DFT results

PET-OMat-S (machine-learned potential) gives InAl3Sb4 (R3m) an E_f of -0.12 eV atom⁻¹.
DFT-LDA gives half-Heusler ErNiSb (#216) ((001) in-plane biaxial strain of -2.25%, no out-of-plane cell relaxation) a magnetic moment of 0.93 μB/atom.
MACE-MPA-0 (machine-learned potential) gives L10 AuAg (P4/mmm) (+3% uniaxial strain along [100]) an E(ε) − E(0) of 2.973 meV atom⁻¹ and a uniaxial stress (tension positive) of 1.579 GPa.
WC predicts that ordered Hf₀.₂₅Zr₀.₇₅S₂ (#115) has a directionally averaged hole effective mass (harmonic mean) of 0.370 m₀.